First-principles data

RaTiN2 (space group P4/nmm, tetragonal)
functional: r2SCAN+rVV10
V/N: 16.7 Å³ per atom